Simulation summary

Crystal; Space group; Case; Method; Remark; Result
nickel silicide (NiSi); Pmmn, orthorhombic; axes labelled so that a is shorter than b; r²SCAN; not checked against measurements; "fraction of the total Fermi surface area in closed hole pockets 41 %; closed electron pockets, proportion of FS area 59 %"
β-Si3N4; P63/m, hexagonal; Mg_Si–C_Si, q = -2; r²SCAN; -; "Bader charge on a single N atom at 2.8 Å from the defect centre, the lower of 2 distinct values there -2.28 e; N QTAIM charge (single atom, 2.8 Å from the defect centre, higher-valued of 2 site types there) -1.87 e; QTAIM charge of a single N atom 3.3 Å away from the defect centre -2.28 e; QTAIM charge of a single N atom 3.5 Å away from the defect centre -2.32 e; Si Bader charge (mean of 2 atoms, 3.5 Å from defect centre) 3.07 e; Si Bader charge (mean of 3 atoms, 3.7 Å from defect centre) 3.08 e"
Ne–Co pair (neutral atoms, isolated); -; zero of energy at infinitely separated atoms, lowest electronic state obtained; scalar-relativistic Hartree-Fock; not checked against measurements; "interaction energy ΔE_int at 1 Å 47.46 eV; interaction energy ΔE_int at 1.1 Å 30.46 eV; interaction energy ΔE_int at 1.2 Å 19.47 eV; interaction energy ΔE_int at 1.3 Å 12.34 eV; interaction energy ΔE_int at 1.4 Å 8.006 eV; interaction energy ΔE_int at 1.5 Å 5.357 eV"
4H-SiC; -; Cu_Si, Wyckoff 2b site, 4-fold coordinated by C, mean neighbour distance 1.89 Å; HSE; -; "distance between Cu and its nearest neighbor C in the -2 charge state 2.01 angstrom; Cu displacement from the ideal lattice site, charge state -2 0.01 angstrom; distance between Cu and its nearest neighbor C in the -3 charge state 2.04 angstrom; Cu displacement from the ideal lattice site, charge state -3 0.01 angstrom"
an isolated pair of neutral O and Bi atoms; -; lowest electronic state found, relative to the separate atoms; scalar-relativistic CCSD(T); not checked against measurements; "interaction energy ΔE_int at 0.35 Å 2848.8 eV; interaction energy ΔE_int at 0.4 Å 2004.7 eV; interaction energy ΔE_int at 0.45 Å 1450.3 eV; interaction energy ΔE_int at 0.5 Å 1067.3 eV; interaction energy ΔE_int at 0.6 Å 599.2 eV; interaction energy ΔE_int at 0.7 Å 352.0 eV"
Ge-doped, O-deficient polar orthorhombic Pca2_1 ZrO2 with Ge on 6.25% of cation sites and uncompensated vacancies on 1.56% of O sites; -; no applied stress, Zr30Ge2O63 quasirandom supercell (one configuration), homogeneous reversal via polar-spacer layer interchange; r²SCAN; not checked against measurements; "energy barrier for polarization reversal 31.0 meV per formula unit; energy of the switched state referenced to the as-built state, dopants staying on the same sites 17.9 meV per formula unit; spontaneous polarization Ps (half the switched charge along c) 41.1 μC/cm²"
amorphous In-Ga-Zn-O (In:Ga:Zn = 4:1:1); -; "O atom (bonded to 1 In and 2 Ga; 3.80 Å from the defect) at an O vacancy holding one H (charge +1; as H on metal; the missing O was bonded to 3 In and 1 Ga; nearest metals In at 2.1 Å, Ga at 2.2 Å, In at 2.3 Å, In at 2.7 Å and Zn at 3.0 Å)"; r²SCAN; "such values missed their lab check; a learned potential made the glass"; "¹⁷O C_Q 4.43 MHz; electric field gradient asymmetry parameter 0.48"
Al-terminated θ-CuAl2(110) / 4 atomic planes of Mo2N (fcc metal with ordered N in half of its octahedral holes)(001) / Al-terminated θ-CuAl2(110) junction; -; bottom layer first, near-coincidence cell with 5, 6 and 5 surface unit cells, strain no more than 3.2%, twist angles between neighbouring crystals' close-packed directions θ1 = 16°, θ2 = 16°; PBEsol + Landauer transport; "the same calculation in r2SCAN missed its lab check on sharp joins of pure metals; an idealized interface; may not be converged; a lower structure may exist"; "AR 3.30 fΩ m²; average electron reflection coefficient 75.3 %; ballistic Landauer conductance per unit area 0.2284 ×10¹⁵ S/m²"